Calculated properties

Within r2SCAN+rVV10, BaBiO2Br in P4/mmm is found to have a density of 6.90 g/cm³, an energy above competing phases of 134 meV/atom and a cohesive energy of 4.45 eV/atom.
Within r²SCAN, rubidium lithium calcium telluride (RbLiCaTe2) in I-4m2 is found to have a density of 3.45 g/cm³, an energy above competing phases of 107 meV/atom and a cohesive energy of 3.21 eV/atom.
Within r2SCAN+rVV10, silver cadmium tin selenide (Ag2CdSnSe4) in Pmn2_1 (ISPIN = 1) is found to have a density of 5.76 g/cm³ and a cohesive energy of 3.13 eV/atom. In experiments on Ag2CdSnSe4 (orthorhombic, Cmc21), the density is 5.821 g/cm³ (calculated from X-ray lattice parameters).
nickel oxide (Ni9O10) in C2/m was studied in r2SCAN+U, where its density equals 6.39 g/cm³.
Within r2SCAN+rVV10, Tl3Sb2Te4I in R-3m is found to have a density of 7.15 g/cm³, an energy above competing phases of 13 meV/atom and a cohesive energy of 2.74 eV/atom.
Within r²SCAN, TiTa4As3P2 in P63/mmc (no spin) is found to have a density of 10.55 g/cm³, a cohesive energy of 6.04 eV/atom and a states at Fermi level of 0.26 per eV per atom.
Within r2SCAN+rVV10, UPTe in I4/mmm is found to have a density of 9.14 g/cm³, an energy above competing phases of -8 meV/atom, a cohesive energy of 5.02 eV/atom and a states at Fermi level of 0.29 per eV per atom.
Within r2SCAN+rVV10, CaNi(CN)2 in P2_1/m is found to have a density of 2.81 g/cm³, an energy above competing phases of 304 meV/atom and a cohesive energy of 5.76 eV/atom.
Within r²SCAN, RbKBi2O4 in C2 is found to have a density of 6.20 g/cm³ and a cohesive energy of 3.66 eV/atom.
cobalt manganese selenide (CoMnSe2) in R3m was studied in r2SCAN+rVV10, where its density equals 5.00 g/cm³, its energy above competing phases equals 45 meV/atom and its cohesive energy equals 4.04 eV/atom.
manganese iron sulfide (MnFeS2) in P-42c was studied in r²SCAN, where its density equals 3.62 g/cm³, its energy above competing phases equals 30 meV/atom and its cohesive energy equals 4.26 eV/atom.
Within r2SCAN+rVV10, Mn4Br7Cl3 in Cm is found to have a density of 4.08 g/cm³, an energy above competing phases of 15 meV/atom, a cohesive energy of 3.19 eV/atom and a states at Fermi level of 0.13 per eV per atom.
sodium mercury hafnium fluoride (Na2HgHfF8) in I-4 was studied in r²SCAN, where its density equals 6.00 g/cm³, its energy above competing phases equals 24 meV/atom and its cohesive energy equals 4.46 eV/atom.
Within PBE, the U-Os-Ga compound UOs2Ga2 in Fddd is found to have a density of 13.43 g/cm³, an energy above competing phases of 343 meV/atom, a cohesive energy of 5.55 eV/atom and a states at Fermi level of 1.13 per eV per atom.
iron ruthenium silicide (Fe3RuSi4) in Cmmm was studied in r²SCAN, where its density equals 7.32 g/cm³, its energy above competing phases equals 60 meV/atom, its cohesive energy equals 5.19 eV/atom and its states at Fermi level equals 0.08 per eV per atom.
Within r²SCAN, iron zirconium nitride (Fe4ZrN5) in I-4m2 is found to have a density of 5.42 g/cm³, an energy above competing phases of 111 meV/atom, a cohesive energy of 5.25 eV/atom and a states at Fermi level of 0.42 per eV per atom.
Within r2SCAN+rVV10, RbAlSiO4 in P63 is found to have a density of 3.26 g/cm³, an energy above competing phases of -44 meV/atom and a cohesive energy of 6.03 eV/atom. When RbAlSiO4 (Pna21) is measured, the density is 3.14 g/cm³.
TaNF in C2/m was studied in r²SCAN, where its density equals 8.44 g/cm³, its energy above competing phases equals 273 meV/atom, its cohesive energy equals 6.45 eV/atom and its states at Fermi level equals 0.28 per eV per atom.
the Fe-Ir compound FeIr in P4/nmm was studied in r²SCAN, where its density equals 15.64 g/cm³, its energy above competing phases equals 142 meV/atom, its cohesive energy equals 5.95 eV/atom and its states at Fermi level equals 0.74 per eV per atom.
1144-type KCaFe4As4 was studied in r²SCAN, where its density equals 5.00 g/cm³, its cohesive energy equals 3.78 eV/atom and its states at Fermi level equals 0.56 per eV per atom.
silver iron aluminum selenide (Ag5Fe3Al2Se10) in Pm was studied in r²SCAN, where its density equals 5.30 g/cm³, its energy above competing phases equals 20 meV/atom and its cohesive energy equals 3.51 eV/atom.
Within r²SCAN, calcium zinc nitride (CaZn2N2) in P-3m1 is found to have a density of 5.39 g/cm³, an energy above competing phases of -96 meV/atom and a cohesive energy of 3.47 eV/atom.
Within LAK, lithium aluminum phosphide (Li6AlP3) in I-4m2 is found to have a density of 1.81 g/cm³.
Within r2SCAN+rVV10, potassium gold telluride (KAuTe2) in P4/mbm is found to have a density of 6.24 g/cm³, an energy above competing phases of -15 meV/atom and a cohesive energy of 3.02 eV/atom.